We ran DFT-r2SCAN on In replacing Al (In_Al) in B3 AlP (zero net charge) and found that its interatomic separation r(In-P) for the 4 P atoms closest to In is 2.52 Å and its In–P bond-stretching force constant (4 nearest P neighbours) is 6.4 eV/Å².